Computed values

When MnFePtNi (Cmmm) (at 1.5 GPa) is calculated with r²SCAN, the density of states within about 0.2 eV of the Fermi energy is 0.762 states/eV per atom, the degree of spin polarisation around E_F is -6.18 % and the maximum local spin moment is 2.960 μB.
We ran PW91 on 4H-silver (P63/mmc) (+2.25% shear, axes [1-100] and [0001]) and found that its density of states within about 0.2 eV of the Fermi energy is 0.276 states/eV per atom and its average v_F is 13.39 10⁵ m/s.
We ran PBE+D3(BJ) on LiDyPCl (R3m) and found that its density of states within about 0.2 eV of the Fermi energy is 1.214 states/eV per atom, its average v_F is 0.614 10⁵ m/s, its degree of spin polarisation around E_F is -98.87 % and its maximum local spin moment is 4.713 μB.
When CoVO4 (Cmmm) is calculated with LAK, the density of states within about 0.2 eV of the Fermi energy is 0.296 states/eV per atom.
When Hf3Zr2N5 (Immm) (biaxially strained by -1% in the (100) plane) is calculated with GGA-PBE, the density of states within about 0.2 eV of the Fermi energy is 0.296 states/eV per atom, the E_strain is 3.886 meV per atom and the average in-plane stress (tensile positive) is -5.250 GPa.
We ran GGA-PBE on TiMoIr4 (F-43m) and found that its density of states within about 0.2 eV of the Fermi energy is 1.304 states/eV per atom.
When hexagonal Ni2In (P63/mmc) (at 6 GPa) is calculated with TPSS, the density of states within about 0.2 eV of the Fermi energy is 0.654 states/eV per atom.
When HgBa2CdO4 (P4/mmm) (lattice fixed to that of HgBa2CuO4) is calculated with RPBE, the density of states within about 0.2 eV of the Fermi energy is 0.352 states/eV per atom.
We ran revPBE on Si3CGe2 (P3m1) (biaxially strained by -1.5% in the (10-10) plane) and found that its density of states within about 0.2 eV of the Fermi energy is 0.130 states/eV per atom.
We ran r²SCAN on TaNbAsP (Imm2) (-0.8% strain applied along the [010] axis) and found that its density of states within about 0.2 eV of the Fermi energy is 0.129 states/eV per atom, its E_strain is 0.757 meV per atom and its σ (uniaxial, tension positive) is -1.809 GPa.
When PbPtAs2 (R3m) (at p = 4 GPa) is calculated with GGA-PBEsol, the density of states within about 0.2 eV of the Fermi energy is 0.457 states/eV per atom and the average v_F is 6.016 10⁵ m/s.
We ran r²SCAN on WNb3Si4 (Pm) and found that its density of states within about 0.2 eV of the Fermi energy is 0.536 states/eV per atom.
We ran GGA-PBE on Cu4CoNiSn2 (Amm2) (+2.4% strain applied along the [001] axis) and found that its density of states within about 0.2 eV of the Fermi energy is 0.575 states/eV per atom, its E_strain is 2.682 meV per atom and its σ (uniaxial, tension positive) is 2.725 GPa.
When TiMoAgCu2 (I4mm) is calculated with rev-vdW-DF2, the density of states within about 0.2 eV of the Fermi energy is 0.939 states/eV per atom.
We ran GGA-PBE on Sn2Si3CGe4 (R3m) and found that its density of states within about 0.2 eV of the Fermi energy is 0.095 states/eV per atom.
When LiCaTl2 (F-43m) is calculated with GGA-PBE, the density of states within about 0.2 eV of the Fermi energy is 0.612 states/eV per atom and the average v_F is 6.055 10⁵ m/s.